Simulation summary

| crystal | space group | functional | computed band gap with spin-orbit coupling [eV] |
|---|---|---|---|
| TiVIr6 | P4/mmm, no. 123 | DFT-r2SCAN | 0.00 |